Calculated properties

| formula | symmetry | system | method | result |
|---|---|---|---|---|
| InCu | P63/mmc | at 20 GPa | PET-MAD-S 1.6 (machine-learned potential) | volume 16 Å³/atom |
| ordered AlAs$_{0.25}$Sb$_{0.75}$ | #156 | - | hybrid DFT (HSE06) | theoretical band gap 0.9 eV |